Computed values

r2SCAN molecular dynamics gives one impact of a neutral 15 eV He atom on clean (100) surface of tungsten (incident along the normal, on a line that passes 1.86 Å from W at the top and 1.99 Å from W at the top, slab at 0 K) (remark: one trajectory, not a mean) a deepest penetration of the helium projectile beneath the uppermost slab atom (negative if it stays above that atom) of 1.23 Å, a closest-approach distance r_min of the projectile to any tungsten atom of 1.15 Å and a largest kinetic energy acquired by a recoiling W atom of the target of 1.41 eV.